When GeS (space group P4/nmm, tetragonal) is calculated with r2SCAN, the onset of strong absorption (10 per μm) is 1.246 eV, the reflectance at 589 nm is 57.25 %, the refractive index at 589 nm is 5.136, the extinction coefficient at 589 nm is 3.225, the refractive index at 193 nm is 1.017 and the extinction coefficient at 193 nm is 1.881. Measurements on GeS (Pnma) find a refractive index of 3.267 (at 589 nm). We ran HSEsol on Cr<sub>2</sub>MoS<sub>2</sub>Se<sub>4</sub> (space group P3m1, trigonal) and found that its onset of strong absorption (10 per μm) is 1.557 eV, its reflectance at 589 nm is 41.63 %, its refractive index at 589 nm is 4.228, its extinction coefficient at 589 nm is 1.280, its refractive index at 193 nm is 1.351 and its extinction coefficient at 193 nm is 2.141.